Simulation summary

| Compound | Space group | Method | Remark | Energy of mixing from CaZrN2 and SrZrN2 in the Imma structure [meV/atom] |
|---|---|---|---|---|
| SrCa3Zr4N8 | C2/m | DFT-PBEsol | doubtful: the cell and its end members may not have kept one structure | 28.68 |